Simulation summary

According to PBE, Ce₂YLuO₆ in Pm has a Ce-site bond length averaged over the 7 nearest neighbours of 2.463 Å.